[DFT (PBE)] cubic SrPtSi (#198): volume = 23.4 Å³ per atom
[PBE0] Na2LiRhH4 (I4/mmm): net moment = 0.00 μB per atom
[DFT (PBE)] Ta4WB4 (Immm): computed band gap = 0.00 eV
[r2SCAN+U] tetragonal Cs₂KMnF₆ (#139): computed least direct gap = 1.77 eV
[DFT (PBE)] WReO6 (Fm-3m): volume = 13.7 Å³ per atom
[r2SCAN meta-GGA] Nb₂GaC MAX phase (#194): volume = 14.4 Å³ per atom
[DFT (PBE)] tetragonal Cu₂WTe₄ (#121): density = 6.45 g/cm³, energy above competing phases = 35 meV/atom, cohesive energy = 3.63 eV/atom
[r2SCAN+rVV10] triclinic VSi₂O₆ (#2) (remark: the magnetic order is undecided): net moment = 0.11 μB per atom
[r2SCAN meta-GGA] trigonal Ag₂SnAs₂O₆ (#164): energy of formation = -1.10 eV per atom
[DFT (PBE)] monoclinic Cs₃Rb₂Au₅ (#12): computed band gap = 2.80 eV
[r2SCAN meta-GGA] monoclinic MgV₈O₉ (#12): volume = 9.7 Å³ per atom
[r2SCAN meta-GGA] C49 TiSi₂ (#63): energy of formation = -0.54 eV per atom [experiment: TiSi2 (orthorhombic, Fddd): formation enthalpy = -42.9 kcal/mol]